First-principles data

## elementary step AlI3* → AlI2* + I* on NiAl(110) (Al/Ni termination, Cl precoverage 7.5 nm⁻²), surface cell area 0.94 nm²
r²SCAN+rVV10//rev-vdW-DF2 results
remark: the same calculation in rev-vdW-DF2 missed its lab check on clean surfaces' barriers; it may split as it lands; the saddle has no imaginary mode on a rigid slab
energy barrier for the surface reaction from the adsorbed initial state: 0.43 eV